{"compound": "orthorhombic TiSi", "space_group": "Pnma", "system": "Re interstitial migration, axes b < c < a", "method": "r²SCAN", "Bader charge on Re in the most stable configuration [e]": -1.19, "magnetic moment of the rhenium atom in the minimum-energy configuration [μ_B]": 0, "ΔV_rel (ground state) [Å^3]": 24.5, "minimum Re-Si distance in the ground state [Å]": 2.31, "minimum Re-Ti distance in the ground state [Å]": 2.48}
{"compound": "hexagonal NbN", "space_group": "P-6m2", "system": "Re interstitial migration", "method": "r²SCAN", "Bader atomic charge of rhenium in the transition-state configuration [e]": -0.40, "Re magnetic moment at the saddle point [μ_B]": 0, "transition-state relaxation volume [Å^3]": 27.3, "shortest Re-N interatomic distance at the saddle point [Å]": 1.94, "shortest Re-Nb interatomic distance at the saddle point [Å]": 2.27}
{"compound": "Pd2Si", "space_group": "P-62m", "system": "Re migration by the interstitial mechanism", "method": "r²SCAN", "Bader atomic charge of rhenium in the transition-state configuration [e]": 0.13, "Re magnetic moment at the saddle point [μ_B]": 1.35, "transition-state relaxation volume [Å^3]": 24.3, "shortest Re-Si interatomic distance at the saddle point [Å]": 2.34, "shortest Re-Pd interatomic distance at the saddle point [Å]": 2.54}
{"compound": "substitutional rhenium on an tungsten site in a-W50Si20N30", "system": "mean over sites", "method": "r²SCAN", "remark": "a learned potential made the glass", "net Bader charge of Re [e]": 0.37, "QTAIM atomic volume of Re [Å^3]": 15.9, "Re magmom [μ_B]": 0, "NN distance around Re [Å]": 2.03}
{"compound": "hexagonal WC", "space_group": "P-6m2", "system": "Re interstitial migration", "method": "r²SCAN", "Bader charge on Re in the most stable configuration [e]": -0.10, "magnetic moment of the rhenium atom in the minimum-energy configuration [μ_B]": 0, "ΔV_rel (ground state) [Å^3]": 20.2, "minimum Re-C distance in the ground state [Å]": 2.11, "minimum Re-W distance in the ground state [Å]": 2.34}
{"compound": "cubic AlIr", "space_group": "Pm-3m", "system": "Re_Al center", "method": "r²SCAN", "Re Bader charge [e]": 0.50, "μ(Re) [μ_B]": 1.63, "Ω_rel [Å^3]": 6.3, "shortest rhenium-iridium distance [Å]": 2.63, "shortest rhenium-aluminum distance [Å]": 3.00}
{"compound": "ZrN", "space_group": "Fm-3m", "system": "Re on Zr's site", "method": "r²SCAN", "Re Bader charge [e]": 0.99, "μ(Re) [μ_B]": 0, "shortest rhenium-nitrogen distance [Å]": 2.29}
{"compound": "Re on Zr's site in amorphous Zr41Si11N48", "system": "mean over sites", "method": "r²SCAN", "remark": "a learned potential made the glass", "net Bader charge of Re [e]": 1.16, "QTAIM atomic volume of Re [Å^3]": 15.6, "Re magmom [μ_B]": 0, "NN distance around Re [Å]": 1.98}
{"compound": "substitutional rhenium on an titanium site in a-Ti35Al15N50", "system": "mean over sites", "method": "r²SCAN", "remark": "a learned potential made the glass", "net Bader charge of Re [e]": 1.03, "QTAIM atomic volume of Re [Å^3]": 15.6, "Re magmom [μ_B]": 0.1, "NN distance around Re [Å]": 2.03}
{"compound": "IrSi", "space_group": "Pnma", "system": "Re on Si's site", "method": "r²SCAN", "Re Bader charge [e]": 0.83, "μ(Re) [μ_B]": 0, "Ω_rel [Å^3]": 6.7, "shortest rhenium-iridium distance [Å]": 2.42, "shortest rhenium-silicon distance [Å]": 2.80}